| compound | symmetry | case | functional | result |
|---|---|---|---|---|
| LaAg2 | P6/mmm | - | r²SCAN | elastic stiffness constant C33 50.88 GPa; elastic stiffness constant C44 19.81 GPa; VRH Poisson's ratio 0.372; aggregate compressional wave velocity V_P 3.175 km/s; v_t (polycrystal) 1.434 km/s; elastic Debye temperature θ_D 165.3 K |
| chromium iron telluride (CrFeTe2) | Pmmn | (2,2) superlattice | GGA-PBEsol | E_f 0.1 eV/atom |
| intermetallic Co3Ni | Imm2 | - | GGA-PBEsol | E_f 0.0 eV/atom |
| CdCl2 | - | sheet | PBE+D3 | electron affinity 4.1 eV |
| HfPdCdZn | Pmmm | - | PET-MAD-S 1.6 (machine-learned potential) | cell volume per atom 18 Å^3/atom |
| InSe | - | sheet, two layers, turned 180°, Se over Se | HSE06@PBE | ionization energy 6.1 eV |
| NbWCN | Pmm2 | - | LDA | average DOS within approximately ±0.4 eV of the Fermi level 0.159 states/eV per atom |
| AlGaB4N6 | Pm | 1 + 1 superlattice | r²SCAN | electron effective mass m* 0.42 m0 |
| intermetallic AlInMnNi | P4/mmm | (4,4) superlattice | GGA-PBE | net magnetic moment μ 0.7 μB/atom |
| PtS2 | - | sheet, two layers, turned 180°, S over S | PBE+D3(BJ) | unit cell dimension a 3.536 Å; average nearest-neighbor distance 2.389 Å; separation of the outermost nuclei along the surface normal 8.493 Å; spacing d between monolayer centers in the bilayer 6.011 Å |
| ordered In0.5Ga0.5P0.5Sb0.5 | P3m1 | - | GGA-PBEsol | E_f 0.0 eV/atom |
| molybdenum disulfide | - | nanosheet, double layer, 180° relative rotation, S facing a hollow of the other layer | HSE | calculated direct band gap 2.262 eV |